monoclinic InGaZnO4 [P2/m], P incorporated on the O sublattice (P_O), Ga and Zn arranged in rows, +1 charge state, slightly distorted from Cs to C1 symmetry by HSE06 at r2SCAN's lattice (remark: the structure may be metastable in r2SCAN) => bond length r(P–O) in the defect centre 1.691 angstrom
monoclinic HfO2 [P21/c], P on O's site, charge +1, at a 3-fold site of O, C1 symmetry by RPBE at r2SCAN's lattice => bond length r(P–O) in the defect centre 1.808 angstrom
quartz (SiO2) [P3_221], Mg incorporated on the Si sublattice complexed with P incorporated on the Si sublattice (Mg_Si–P_Si), q = -1, point group C1 by RPBE at r2SCAN's lattice => smallest bond length r(P–O) at the defect centre 1.485 angstrom